[HSE06] BaTe₃O₇ (No. 14): calculated energy gap = 4.42 eV
[r2SCAN+rVV10] Al₄AgTe₇ (No. 31): principal component of the electric field gradient at the silver site = 13.9 ×10²¹ V/m², (Vxx − Vyy)/Vzz at the Ag site = 0.21
[r2SCAN] TaMoRh6 (P4/mmm): Fermi-level DOS including spin-orbit effects = 0.58 per eV per atom
[r2SCAN] CoZr₂P (No. 11): C46 = 4.3 GPa
[r2SCAN+rVV10] Fr2NpCl6 (Fm-3m): me* = 9.00 m_e
[r2SCAN] ScZrCoZn (P4mm): logarithmic volume derivative of the magnetic moment = 1.06, bulk modulus under hydrostatic loading = 103 GPa
[r2SCAN] Ga₃AuPt₄Ba₂ (No. 115): G = 15.8 GPa, Young's modulus (Y) = 45.0 GPa, Poisson coefficient = 0.42, density = 11.4 g cm⁻³, bulk modulus under hydrostatic loading = 97.6 GPa, universal anisotropy index A^U = 3.3
[r2SCAN] Al₂Nb₃HfC₂ (No. 156): B0 = 175 GPa